Simulation summary

SevenNet-0 (machine-learned potential) gives KLiRhF6 in P312 a frequency of the lowest Γ-point optical mode (negative values denote imaginary frequencies) of 72.65 1/cm.

PET-OMAD-S (machine-learned potential) predicts that Cd3Zn3S4Se2 in C2 has a frequency of the lowest Γ-point optical mode (negative values denote imaginary frequencies) of 54.90 1/cm.

PBEsol predicts that TiPdSi in P-62m has a frequency of the lowest Γ-point optical mode (negative values denote imaginary frequencies) of 105.9 1/cm.

SevenNet-l3i5 (machine-learned potential) gives NbCo2Al3 in P4/mmm a frequency of the lowest Γ-point optical mode (negative values denote imaginary frequencies) of 117.1 1/cm.

PET-MAD-S 1.6+D3(BJ) (machine-learned potential) predicts that NbPo2H in R3m has a frequency of the lowest Γ-point optical mode (negative values denote imaginary frequencies) of 70.18 1/cm.

PBEsol gives ordered Mg0.5Hg0.5S in Pna21 a frequency of the lowest Γ-point optical mode (negative values denote imaginary frequencies) of 27.65 1/cm.

PET-MAD-S 1.6 (machine-learned potential) gives Fr3As in P63/mmc a frequency of the lowest Γ-point optical mode (negative values denote imaginary frequencies) of 22.15 1/cm.

MACE-MPA-0 (machine-learned potential) predicts that HgZn2Se2Te in P3m1 has a frequency of the lowest Γ-point optical mode (negative values denote imaginary frequencies) of 24.31 1/cm.

PBEsol predicts that Li2YO6I in R-3 has a frequency of the lowest Γ-point optical mode (negative values denote imaginary frequencies) of 157.4 1/cm.

MACE-MPA-0 (machine-learned potential) predicts that CrIr4 in I4/m has a frequency of the lowest Γ-point optical mode (negative values denote imaginary frequencies) of 105.2 1/cm.

r²SCAN gives Fe3Co2Ni3 in P4mm a frequency of the lowest Γ-point optical mode (negative values denote imaginary frequencies) of 57.84 1/cm.

MACE-MPA-0 (machine-learned potential) predicts that Sr2PdCuAs2 in P-6m2 has a frequency of the lowest Γ-point optical mode (negative values denote imaginary frequencies) of 66.56 1/cm.

MACE-MPA-0 (machine-learned potential) gives FeGe3 in P-1 a frequency of the lowest Γ-point optical mode (negative values denote imaginary frequencies) of 49.63 1/cm.

PBEsol predicts that Mg2Pb3S4Se in R-3m has a frequency of the lowest Γ-point optical mode (negative values denote imaginary frequencies) of 36.58 1/cm.

PET-MAD-S 1.6 (machine-learned potential) predicts that Sc5Ag4Al in P4/mmm has a frequency of the lowest Γ-point optical mode (negative values denote imaginary frequencies) of 56.06 1/cm.

rVV10 predicts that NbSe5 in Cmcm has a frequency of the lowest Γ-point optical mode (negative values denote imaginary frequencies) of 26.64 1/cm.

PBEsol gives CsLiCd3O4 in Cm a frequency of the lowest Γ-point optical mode (negative values denote imaginary frequencies) of 55.21 1/cm.

PBEsol gives RhPt4 in I4/m a frequency of the lowest Γ-point optical mode (negative values denote imaginary frequencies) of 101.9 1/cm.

MACE-MPA-0 (machine-learned potential) predicts that PdNiCuIn2 in P3m1 has a frequency of the lowest Γ-point optical mode (negative values denote imaginary frequencies) of 68.61 1/cm.

PBEsol predicts that BaPtTeO6 in P312 has a frequency of the lowest Γ-point optical mode (negative values denote imaginary frequencies) of 90.00 1/cm.

EAM (force field) predicts that Co2PdNi6 in C2/m has a frequency of the lowest Γ-point optical mode (negative values denote imaginary frequencies) of 103.5 1/cm.

PBEsol predicts that Cs2Tl3Cl5 in C2/m has a frequency of the lowest Γ-point optical mode (negative values denote imaginary frequencies) of 18.45 1/cm.

PBEsol gives PdAu4In in C2/m a frequency of the lowest Γ-point optical mode (negative values denote imaginary frequencies) of 63.55 1/cm.

PBEsol gives Ir2Ni3 in R-3m a frequency of the lowest Γ-point optical mode (negative values denote imaginary frequencies) of 62.87 1/cm.